{"compound": "Sc8Pd2Pt", "space_group": "C2/m", "method": "r2SCAN", "EFG tensor eigenvalue V_zz for Pd [×10²¹ V/m²]": -8.96, "η of the EFG at Pd": 0.17, "abs(C_Q) for Pd [MHz]": 143, "position of the highest-frequency peak in the palladium NQR spectrum [MHz]": 42.7}
{"compound": "niobium pentoxide", "space_group": "C2", "method": "r2SCAN", "EFG tensor eigenvalue V_zz for Nb [×10²¹ V/m²]": -16.7, "η of the EFG at Nb": 0.85, "abs(C_Q) for Nb [MHz]": 130, "position of the highest-frequency peak in the niobium NQR spectrum [MHz]": 20.3}
{"compound": "Na3Ca2PaSe6", "space_group": "C2/m", "method": "r2SCAN+rVV10", "EFG tensor eigenvalue V_zz for Ca [×10²¹ V/m²]": 0.54, "η of the EFG at Ca": 0.12, "abs(C_Q) for Ca [MHz]": 0.530, "position of the highest-frequency peak in the calcium NQR spectrum [MHz]": 0.113, "EFG tensor eigenvalue V_zz for Pa [×10²¹ V/m²]": 2.99, "η of the EFG at Pa": 0.90}
{"compound": "ScMgZr2", "space_group": "Pmm2", "method": "r2SCAN", "EFG tensor eigenvalue V_zz for Sc [×10²¹ V/m²]": -1.25, "η of the EFG at Sc": 0.86, "abs(C_Q) for Sc [MHz]": 6.65, "position of the highest-frequency peak in the scandium NQR spectrum [MHz]": 1.31, "EFG tensor eigenvalue V_zz for Mg [×10²¹ V/m²]": 1.59, "η of the EFG at Mg": 0.45}
{"compound": "V3GeC2", "space_group": "P63/mmc", "method": "r2SCAN", "EFG tensor eigenvalue V_zz for Ge [×10²¹ V/m²]": -18.7, "η of the EFG at Ge": 0.01, "abs(C_Q) for Ge [MHz]": 88.6, "position of the highest-frequency peak in the germanium NQR spectrum [MHz]": 14.8, "EFG tensor eigenvalue V_zz for C [×10²¹ V/m²]": 0.27, "η of the EFG at C": 0.05}
{"compound": "Ba2FeTiO6", "space_group": "Fm-3m", "method": "r2SCAN+U", "EFG tensor eigenvalue V_zz for Ba [×10²¹ V/m²]": 0.71, "η of the EFG at Ba": 0.00, "abs(C_Q) for Ba [MHz]": 4.03, "position of the highest-frequency peak in the barium NQR spectrum [MHz]": 2.02, "EFG tensor eigenvalue V_zz for Fe [×10²¹ V/m²]": -0.20, "η of the EFG at Fe": 0.00}
{"compound": "YTaON2", "space_group": "Pnma", "method": "r2SCAN", "EFG tensor eigenvalue V_zz for O [×10²¹ V/m²]": 2.30, "η of the EFG at O": 0.87, "abs(C_Q) for O [MHz]": 1.42, "position of the highest-frequency peak in the oxygen NQR spectrum [MHz]": 0.384, "EFG tensor eigenvalue V_zz for N [×10²¹ V/m²]": 2.43, "η of the EFG at N": 0.65}
{"compound": "Y2RhGeSi", "space_group": "C2/m", "method": "r2SCAN", "EFG tensor eigenvalue V_zz for Rh [×10²¹ V/m²]": 8.33, "η of the EFG at Rh": 0.12, "EFG tensor eigenvalue V_zz for Ge [×10²¹ V/m²]": 9.78, "η of the EFG at Ge": 0.87, "abs(C_Q) for Ge [MHz]": 46.3, "position of the highest-frequency peak in the germanium NQR spectrum [MHz]": 7.23}
{"compound": "CaMg2AsN", "space_group": "P4/mmm", "method": "r2SCAN", "EFG tensor eigenvalue V_zz for Ca [×10²¹ V/m²]": -6.85, "η of the EFG at Ca": 0.00, "abs(C_Q) for Ca [MHz]": 6.76, "position of the highest-frequency peak in the calcium NQR spectrum [MHz]": 1.45, "EFG tensor eigenvalue V_zz for Mg [×10²¹ V/m²]": -5.01, "η of the EFG at Mg": 0.07}
{"compound": "Zr8C3N2", "space_group": "C2/m", "method": "r2SCAN", "EFG tensor eigenvalue V_zz for N [×10²¹ V/m²]": -0.49, "η of the EFG at N": 0.81, "abs(C_Q) for N [MHz]": 0.241, "position of the highest-frequency peak in the nitrogen NQR spectrum [MHz]": 0.230}
{"compound": "K2CoBr6", "space_group": "R-3m", "method": "r2SCAN+U+rVV10", "EFG tensor eigenvalue V_zz for K [×10²¹ V/m²]": 0.01, "EFG tensor eigenvalue V_zz for Co [×10²¹ V/m²]": 10.6, "η of the EFG at Co": 0.00, "abs(C_Q) for Co [MHz]": 107, "position of the highest-frequency peak in the cobalt NQR spectrum [MHz]": 23.0, "EFG tensor eigenvalue V_zz for Br [×10²¹ V/m²]": 38.3}
{"compound": "MgNi3Al2", "space_group": "P4/mmm", "method": "r2SCAN", "EFG tensor eigenvalue V_zz for Mg [×10²¹ V/m²]": -0.52, "η of the EFG at Mg": 0.00, "abs(C_Q) for Mg [MHz]": 2.49, "position of the highest-frequency peak in the magnesium NQR spectrum [MHz]": 0.748, "EFG tensor eigenvalue V_zz for Al [×10²¹ V/m²]": 0.04}
{"compound": "Sr2Sn2Bi", "space_group": "P4/mbm", "method": "r2SCAN+rVV10", "EFG tensor eigenvalue V_zz for Bi [×10²¹ V/m²]": -80.5, "η of the EFG at Bi": 0.00, "abs(C_Q) for Bi [MHz]": 822, "position of the highest-frequency peak in the bismuth NQR spectrum [MHz]": 137}
{"compound": "Rb3SiF7", "space_group": "P4/mbm", "method": "r2SCAN", "EFG tensor eigenvalue V_zz for Si [×10²¹ V/m²]": -0.27, "η of the EFG at Si": 0.76}
{"compound": "YMnGa4", "space_group": "Pmma", "method": "r2SCAN", "EFG tensor eigenvalue V_zz for Y [×10²¹ V/m²]": 3.91, "η of the EFG at Y": 0.06, "EFG tensor eigenvalue V_zz for Mn [×10²¹ V/m²]": -1.59, "η of the EFG at Mn": 0.03, "abs(C_Q) for Mn [MHz]": 12.7, "position of the highest-frequency peak in the manganese NQR spectrum [MHz]": 3.82}
{"compound": "NaBC6H3F5", "space_group": "P21", "method": "r2SCAN+rVV10", "EFG tensor eigenvalue V_zz for Na [×10²¹ V/m²]": 0.87, "η of the EFG at Na": 0.51, "abs(C_Q) for Na [MHz]": 2.20, "position of the highest-frequency peak in the sodium NQR spectrum [MHz]": 1.15, "EFG tensor eigenvalue V_zz for B [×10²¹ V/m²]": 0.22, "η of the EFG at B": 0.65}
{"compound": "lithiophorite (LiMn3Al2O6(OH)6)", "method": "r2SCAN+U+rVV10", "EFG tensor eigenvalue V_zz for Li [×10²¹ V/m²]": -0.028, "η of the EFG at Li": 0.29, "abs(C_Q) for Li [MHz]": 0.027, "position of the highest-frequency peak in the lithium NQR spectrum [MHz]": 0.014, "EFG tensor eigenvalue V_zz for Al [×10²¹ V/m²]": 0.44, "η of the EFG at Al": 0.17}
{"compound": "Mg4RhPd2Au", "space_group": "R-3m", "method": "r2SCAN", "EFG tensor eigenvalue V_zz for Rh [×10²¹ V/m²]": -0.92, "η of the EFG at Rh": 0.00}
{"compound": "Y2RuF2", "space_group": "I4/mmm", "method": "r2SCAN", "EFG tensor eigenvalue V_zz for Y [×10²¹ V/m²]": -7.70, "η of the EFG at Y": 0.00, "EFG tensor eigenvalue V_zz for Ru [×10²¹ V/m²]": 11.9, "η of the EFG at Ru": 0.00, "abs(C_Q) for Ru [MHz]": 132, "position of the highest-frequency peak in the ruthenium NQR spectrum [MHz]": 39.6}
{"compound": "Mg2SeS", "space_group": "R-3m", "method": "r2SCAN", "EFG tensor eigenvalue V_zz for Mg [×10²¹ V/m²]": 0.006, "η of the EFG at Mg": 0.00, "abs(C_Q) for Mg [MHz]": 0.027, "position of the highest-frequency peak in the magnesium NQR spectrum [MHz]": 0.008, "EFG tensor eigenvalue V_zz for Se [×10²¹ V/m²]": 3.03, "η of the EFG at Se": 0.00}
{"compound": "YPaN2Te", "space_group": "I4mm", "method": "r2SCAN", "EFG tensor eigenvalue V_zz for Y [×10²¹ V/m²]": 6.57, "η of the EFG at Y": 0.00, "EFG tensor eigenvalue V_zz for Pa [×10²¹ V/m²]": 52.6, "η of the EFG at Pa": 0.00, "EFG tensor eigenvalue V_zz for N [×10²¹ V/m²]": 1.29, "η of the EFG at N": 0.75}
{"compound": "ZrNbPd", "space_group": "P4/nmm", "method": "r2SCAN", "EFG tensor eigenvalue V_zz for Zr [×10²¹ V/m²]": -2.21, "η of the EFG at Zr": 0.00, "abs(C_Q) for Zr [MHz]": 9.42, "position of the highest-frequency peak in the zirconium NQR spectrum [MHz]": 2.83, "EFG tensor eigenvalue V_zz for Nb [×10²¹ V/m²]": 6.78, "η of the EFG at Nb": 0.00}
{"compound": "LiSrLa7Co2O16", "space_group": "P1", "method": "r2SCAN+U", "EFG tensor eigenvalue V_zz for Li [×10²¹ V/m²]": 0.044, "η of the EFG at Li": 0.47, "abs(C_Q) for Li [MHz]": 0.043, "position of the highest-frequency peak in the lithium NQR spectrum [MHz]": 0.022, "EFG tensor eigenvalue V_zz for Sr [×10²¹ V/m²]": 3.23, "η of the EFG at Sr": 0.58}
{"compound": "La5Ir2Ge", "space_group": "I4/mcm", "method": "r2SCAN", "EFG tensor eigenvalue V_zz for Ge [×10²¹ V/m²]": -2.87, "η of the EFG at Ge": 0.00, "abs(C_Q) for Ge [MHz]": 13.6, "position of the highest-frequency peak in the germanium NQR spectrum [MHz]": 2.27}